{"compound": "OsAcO₄", "space_group": "Cmc2₁", "method": "r²SCAN", "formation energy [eV/atom]": -2.30}